Be7C2N2 (P-4m2) was studied in r²SCAN with the gap of HSE06, with independent particles, where its max. principal optical refractive index extrapolated to zero photon energy equals 2.29 and its oscillator energy in the single-oscillator model of refractive index dispersion equals 9.5 eV.
monoclinic GaAl(BO$_3$)$_2$ (P2/c) was studied in r²SCAN with the gap of HSE06, with independent particles, where its max. principal optical refractive index extrapolated to zero photon energy equals 1.79 and its oscillator energy in the single-oscillator model of refractive index dispersion equals 13.1 eV.